tetragonal Ni2CuIn (space group P4/mmm, no. 123) was studied in DFT (PBEsol), where its formation energy equals -0.09 eV atom⁻¹. tetragonal LaAu2In2 (space group I4/mmm, no. 139) was studied in DFT (PBEsol), where its formation energy equals -0.61 eV atom⁻¹. hexagonal RbBaBi (space group P6_3/mmc, no. 194) was studied in GAM, where its formation energy equals -0.43 eV atom⁻¹. Within PET-MAD-S 1.6 (machine-learned potential), hexagonal Mg3Pt2AuGa3 (space group P-62m, no. 189) (remark: doubtful: it relaxed to a cell whose proportions differ from the given one's by over 8%) is found to have a formation energy of -0.63 eV atom⁻¹.